NaMgCl3 in R3c by DD-r²SCANH → calculated E<sub>gap</sub> 8.62 eV